## MnCrO4 (space group Cmmm)
r²SCAN+rVV10 results
calculated band gap: 0.00 eV

## Rb2AuInI6 (space group C2/m)
HSE06 hybrid DFT results
calculated band gap: 1.43 eV

## B2O3 (space group P32)
DD-r²SCANH results
calculated band gap: 12.69 eV
expt.: B2O3 (amorphous): optical gap = 7.2 eV (UV absorption edge)

## NiC2N2H8(C2O4) (space group C2/m)
r²SCAN+rVV10 results
calculated band gap: 2.18 eV

## K2 O5 Si1 Zr1 (space group P63/mmc)
an optimally tuned hybrid with spin-orbit coupling results
calculated band gap: 6.35 eV

## Hg1 Ti1 (space group P4/mmm)
DFT (PBE) results
calculated band gap: 0.00 eV

## Cs1 Mg1 Se2 Tl1 (space group I-4m2)
HSEsol results
calculated band gap: 0.48 eV

## K2 Ni1 P2 (space group Cmcm)
r2SCAN meta-GGA results
calculated band gap: 0.73 eV

## LiBF4 (space group Cmcm)
DD-RSH-CAM results
calculated band gap: 16.57 eV

## CdZnS2 (space group Pna21), start: r²SCAN
GW (G0W0 from r²SCAN) results
calculated band gap: 2.99 eV

## NaBiTe2 (space group I4/mcm)
HSEsol results
calculated band gap: 0.18 eV

## O11 Pa2 W2 (space group C2/m)
r2SCAN meta-GGA results
calculated band gap: 3.50 eV

## PtPoO4 (space group P21/m)
r²SCAN+rVV10 results
calculated band gap: 1.01 eV

## Cl1 Cs1 F3 I1 (space group Immm)
HSE06 hybrid DFT results
calculated band gap: 3.60 eV

## Ba2 N1 O3 Ta1 (space group I4mm)
r²SCAN+rVV10 results
calculated band gap: 1.43 eV

## Li2LuScO4 (space group P2/c)
DD-r²SCANH with spin-orbit coupling results
calculated band gap: 7.06 eV